DFT results

Formula & Symmetry & Functional & Calculated bandgap energy [eV] \\
\hline
BaPb2S3 & Immm & HSE06 hybrid DFT & 2.21 \\
Li3NaS4Ti & P-43m, no. 215 & HSE06 hybrid DFT & 3.74 \\
CGe5PbSi & Pmm2, no. 25 & GFN1-xTB (tight binding) & 0.00 \\
Mo2Si6W & C222, no. 21 & HSE06 hybrid DFT & 0.42 \\